formula	symmetry	case	functional	net spin on the atom (in its Voronoi cell) [electrons]	net s spin on the atom (in its PAW sphere) [electrons]	net p spin on the atom (in its PAW sphere) [electrons]	net d spin on the atom (in its PAW sphere) [electrons]
diamond cubic Si	Fd-3m	Fe on Si's site, charge 0, spin 2, about Cs symmetry, nucleus: Si with 3 Si at 2.34 to 2.35 Å and 1 Fe at 2.39 Å, 2.39 Å from the atom with the most spin	HSE06 hybrid DFT	0.121	0.005	0.029	0.003